Within DFT (r2SCAN), a Si dangling bond (backed by two Si and one Ge, a centre of the Pb family) near the interface of SiO2 on Si0.5Ge0.5(001) strained to Si (0.9 Å into the Si0.5Ge0.5 from interface 1, total charge +1, reaction: Si-H + H on an anion → bare Si + H2) (remark: one path at one site in one model; a lower spin state wasn't relaxed; the same calculation in HSE06 missed its lab check) is found to have a relative TS energy (reference: neutral dangling bond alone + H2 gas + hole at Ev of Si0.5Ge0.5) of 0.89 eV and an energy of the final configuration relative to an isolated uncharged dangling bond, H2 in vacuum and a hole at the valence-band maximum of Si0.5Ge0.5 of 0.48 eV.